Computed values

Task: estimate the LDA result for MgHgPBr (R3m) (on the lattice of MgHgAsBr) (remark: doubtful: the gap is so narrow that the bands may be crossed or inverted).
Answer: calculated band gap E_g 0.04 eV

In experiments on unstrained Te (P3121), the band gap is 0.33 eV.
Task: estimate the LDA result for trigonal Te (P3121) (+2% biaxial strain in the (0001) plane) (remark: doubtful: the gap is so narrow that the bands may be crossed or inverted).
Answer: calculated lowest direct band-gap energy E_dir 0.102 eV

Q: What does r2SCAN give for NaAuSe (P63/mmc, no. 194)?
A: The calculated band gap E_g is 0.00 eV.

When La2O3 (P-3m1) is measured, the electronic permittivity is 4 (refractive index squared).
Task: estimate the PBE result for hexagonal lanthanum(III) oxide (P-3m1, no. 164).
Answer: lowest zone-center optical phonon frequency (negative if imaginary) 97.66 cm-1 and average electronic part of the relative permittivity 4.754

Q: What does LDA give for Zn2SeTe (P3m1, no. 156)?
A: The average volume per atom is 24.1 Å^3/atom.

Task: estimate the PBE result for PdAuSn8 (C222, no. 21) (at 8 GPa).
Answer: longest Au–neighbour distance in the first coordination sphere 2.867 angstrom and change in cell volume -10.47 %

Task: estimate the PBEsol result for chalcopyrite magnesium silicon nitride (I-42d, no. 122) (-1.2% biaxial strain in the (001) plane).
Answer: average volume per atom 10.6 Å^3/atom

Q: What does PBEsol give for In2PAs (Pm) (+1% biaxial strain in the (001) plane)?
A: The strain energy is 1.945 meV per atom and the mean in-plane stress σ_∥ (positive = tensile) is 1.155 GPa.